Calculated properties

Formula  Symmetry  Case  Method  Remark  Result
nickel monoaluminide  Pm-3m, No. 221  Cu diffusion via vacancies, on the Ni sublattice, in a pair with one Ni vacancy  r2SCAN  not checked against measurements; an upper bound; activation energies built on it missed their lab check  migration barrier in all three dimensions 2.85 eV; energy of the highest solute–vacancy exchange transition state above the lowest-energy solute–vacancy pair 1.99 eV
diffusion of the Ti self-interstitial in bulk C54 TiSi2  -  -  RPBE  the same calculation in r2SCAN missed its lab check; a path might leave an antisite behind  Em 0.95 eV
Hf adatom on the Al termination of DO22 Al3Hf(112)  -  as-cleaved surface cell kept, top atoms shifted to the lowest minimum found  PBEsol  the same calculation in r2SCAN missed its lab check on pure metals' adatoms; its lowest form is Hf on Al's site plus Al adatom; a lower path may exist; no saddle was resolved above the path's highest minimum; the saddle point is unconfirmed  migration barrier along [11-1] 1.66 eV; activation energy Q for [11-1] diffusion, formation plus migration, at exact stoichiometry and 300 °C 3.35 eV; migration barrier along [11-1] relative to the lowest metastable state on the path 0.66 eV; energy barrier to migration at right angles to [11-1] 1.56 eV; ΔEf + ΔEm for diffusive transport perpendicular to [11-1], stoichiometric crystal at 300 °C 3.25 eV; ETS − E(lowest metastable state) on the migration path across [11-1] 0.44 eV
WC  P-6m2  Li migration by the interstitial mechanism  optB86b-vdW on r2SCAN geometries  not checked against measurements  in-plane migration barrier, (001) plane 5.06 eV; Em (3D), upper bound 5.56 eV; highest saddle-point energy along the Li diffusion path relative to bulk Li 7.61 eV
cubic boron arsenide  F-43m, No. 216  interstitial O (O_i) diffusion, path: the lowest for long-range travel, charge 0  r2SCAN  not checked against measurements  migration energy 2.43 eV; ΔVm (> 0 if the migration barrier rises under compression) -1.9 Å^3; minimum ∂Em/∂ε_biax over orientations, (001) plane, tensile strain positive -85 meV/%; dE_m/dε for in-plane biaxial strain, (001) plane (ε > 0 in tension, max. over orientations) 248 meV/%; lowest (signed) strain coefficient of the migration energy among orientations, under uniaxial tension along [110] -42 meV/%; highest change in migration barrier per unit tensile strain over all orientations, uniaxial stress along [110] 205 meV/%
wurtzite AlN  P63mc  Zr migration by the vacancy mechanism, path: the lowest for long-range travel, on Al's site, paired with a vacancy of Al, charge -2  HSE06  not checked against measurements  migration energy 3.04 eV
Nb4N3  I4/mmm, No. 139  Co diffusion via vacancies, on the Nb sublattice, in a pair with one Nb vacancy  optB86b-vdW on r2SCAN geometries  not checked against measurements; a lower path may be missing; activation energies built on it missed their lab check  in-plane migration barrier, (001) plane 2.90 eV; Em (3D), upper bound 3.19 eV; energy of the highest solute–vacancy exchange transition state above the lowest-energy solute–vacancy pair 0.86 eV
monoclinic hafnium oxide  P2_1/c, No. 14  interstitial C (C_i) diffusion, path: the lowest for long-range travel along one line, charge +4  PBEsol  not checked against measurements  migration energy 0.53 eV
δ-titanium nitride  -  Ti-vacancy-assisted migration of Ti-site Ag, path: the lowest for long-range travel  PBEsol  not checked against measurements  migration energy 3.44 eV
Nb  Im-3m  Ti migration by the vacancy mechanism, on Nb's site, paired with a vacancy of Nb  optB86b-vdW on r2SCAN geometries  not checked against measurements  migration barrier in all three dimensions 0.57 eV; energy of the highest solute–vacancy exchange transition state above the lowest-energy solute–vacancy pair 0.49 eV; binding energy of the solute–vacancy pair (positive values mean binding) 0.13 eV
single Ta adatom on the Si-terminated surface of the CuAl2-type Ta2Si(211) slab  -  unreconstructed surface  r2SCAN  this method missed its lab check on pure metals' adatoms; its lowest form is Ta on Si's site plus Si adatom; may include the magnetism of the slab's underside; another, rearranged cut of this plane is lower; this ideal face wouldn't be stable in equilibrium  migration barrier along [-111] 1.50 eV; activation energy Q for [-111] diffusion, formation plus migration, at exact stoichiometry and 300 °C 2.50 eV; migration barrier along [-111] relative to the lowest metastable state on the path 0.59 eV; relative saddle energy (path ∥ [-111], unreconstructed defect taken as zero) 1.03 eV; energy barrier to migration at right angles to [-111] 2.51 eV; ΔEf + ΔEm for diffusive transport perpendicular to [-111], stoichiometric crystal at 300 °C 3.52 eV
diffusion of the Si vacancy in bulk tetragonal MoSi2  -  -  RPBE  the same calculation in r2SCAN missed its lab check  Em 0.53 eV
Si(ads) on the FeB-type HfSi(001) surface (Hf/Si termination)  -  ideal surface with the energetically preferred termination  PBEsol  the same calculation in r2SCAN missed its lab check on pure metals' adatoms; a lower path may exist; this ideal face wouldn't be stable in equilibrium  energy barrier to migration at right angles to [010] 1.95 eV
Si adatom on Si-terminated fluorite CoSi2(111)  -  ideal surface with the energetically preferred termination  PBEsol  the same calculation in r2SCAN missed its lab check on pure metals' adatoms; its lowest form is Si on Co's site plus Co adatom; this ideal face wouldn't be stable in equilibrium  migration energy 0.93 eV; migration barrier counted from the lowest metastable state on its path 0.83 eV
boron nitride  F-43m, No. 216  interstitial Ru (Ru_i) diffusion, path: the lowest for long-range travel, charge +2  HSE06  not checked against measurements  migration energy 3.79 eV; ΔVm (> 0 if the migration barrier rises under compression) -1.4 Å^3; minimum ∂Em/∂ε_biax over orientations, (001) plane, tensile strain positive -60 meV/%; dE_m/dε for in-plane biaxial strain, (001) plane (ε > 0 in tension, max. over orientations) 129 meV/%; lowest (signed) strain coefficient of the migration energy among orientations, under uniaxial tension along [110] -73 meV/%; highest change in migration barrier per unit tensile strain over all orientations, uniaxial stress along [110] 103 meV/%
the Zr vacancy on Al/Zr-terminated L12 Al3Zr(100)  -  ideal cut, lowest-energy termination  RPBE  the same calculation in r2SCAN missed its lab check on pure metals' adatoms  migration energy 2.78 eV; activation energy Q for diffusion, formation plus migration, at exact stoichiometry and 300 °C 3.37 eV
vacant Hf site on the Hf/Si-terminated (101) facet of Hf2Si (structure type CuAl2)  -  ideal surface with the energetically preferred termination  r2SCAN  this method missed its lab check on pure metals' adatoms; may include the magnetism of the slab's underside; uses lower magnetic states in which it wasn't relaxed; this ideal face wouldn't be stable in equilibrium; the path runs obliquely to this direction  migration barrier along [-1-11] 2.58 eV; activation energy Q for [-1-11] diffusion, formation plus migration, at exact stoichiometry and 300 °C 3.11 eV; energy barrier to migration at right angles to [-1-11] 2.58 eV; ΔEf + ΔEm for diffusive transport perpendicular to [-1-11], stoichiometric crystal at 300 °C 3.11 eV
AuAl  P21/m  Al vacancy, cell with β = 92°  PBEsol  the same calculation in r2SCAN missed its lab check on diffusion in compounds; the path runs obliquely to this direction  hopping barrier across (100) 0.96 eV; diffusion activation energy Q (formation plus migration) across (100), stoichiometric, 300 °C 1.87 eV; hopping barrier across (001) 0.96 eV; diffusion activation energy Q (formation plus migration) across (001), stoichiometric, 300 °C 1.87 eV
copper  Fm-3m, No. 225  Li diffusion via vacancies, on the Cu sublattice, in a pair with one Cu vacancy  RPBE on r2SCAN geometries  not checked against measurements  migration barrier in all three dimensions 0.64 eV; energy of the highest solute–vacancy exchange transition state above the lowest-energy solute–vacancy pair 0.28 eV; binding energy of the solute–vacancy pair (positive values mean binding) 0.03 eV
the Hf adatom on Al/Hf-terminated CrB-type HfAl(001)  -  ideal cut  r2SCAN  this method missed its lab check on pure metals' adatoms; its lowest form is Hf on Al's site plus Al adatom; uses lower magnetic states in which it wasn't relaxed; this ideal face wouldn't be stable in equilibrium  migration barrier along [100] 1.62 eV; relative saddle energy (path ∥ [100], unreconstructed defect taken as zero) 0.33 eV
alpha-alumina  -  O-vacancy-assisted migration of O-site Cl, path: the lowest for long-range travel within one plane, charge +1  r2SCAN  a doubtful electronic state; not checked against measurements  migration energy 4.82 eV
vacant Si site on the Si/Zr-terminated (211) facet of Zr2Si (structure type CuAl2)  -  ideal surface with the energetically preferred termination  PBEsol  the same calculation in r2SCAN missed its lab check on pure metals' adatoms; this ideal face wouldn't be stable in equilibrium  migration barrier along [-111] 2.34 eV; activation energy Q for [-111] diffusion, formation plus migration, at exact stoichiometry and 300 °C 3.03 eV
Ti2N  P42/mnm  Mo migration by the vacancy mechanism, on Ti's site, paired with a vacancy of Ti  PBEsol on r2SCAN geometries  not checked against measurements; activation energies built on it missed their lab check  migration barrier in all three dimensions 3.25 eV; energy of the highest solute–vacancy exchange transition state above the lowest-energy solute–vacancy pair 3.25 eV
cubic gallium arsenide  -  interstitial H (H_i) diffusion, path: the lowest for long-range travel, charge -1  r2SCAN  -  migration energy 0.94 eV